Simulation summary

Task: estimate the DFT-r2SCAN result for Ag$_{2}$AuRbS$_{2}$ (C2/m, monoclinic) (+0.8% biaxial strain in the (010) plane).
Answer: mean atomic volume 29 Å³/atom

Q: What does DFT-PBEsol give for TaSi (Pnma) (+1% uniaxial strain along [001])?
A: The mean atomic volume is 15 Å³/atom.

Q: What does DFT (LDA) give for Cd$_{2}$MgSeTe$_{2}$ (P3m1, trigonal)?
A: The mean atomic volume is 31 Å³/atom.

Q: What does DFT-r2SCAN give for V2MoSi (Ama2)?
A: The mean atomic volume is 13 Å³/atom.

Q: What does MS0 give for AgCa$_{2}$Zn (P4/mmm, tetragonal)?
A: The mean atomic volume is 25 Å³/atom.

Task: estimate the B3LYP result for KTlO2 (R-3m).
Answer: mean atomic volume 16 Å³/atom

Task: estimate the SevenNet-l3i5 (machine-learned potential) result for Ba$_{2}$O$_{4}$Pd (Cmmm, orthorhombic).
Answer: mean atomic volume 20 Å³/atom

Task: estimate the DFT (LDA) result for Ge$_{3}$LaMg$_{4}$ (P4/mmm, tetragonal).
Answer: mean atomic volume 21 Å³/atom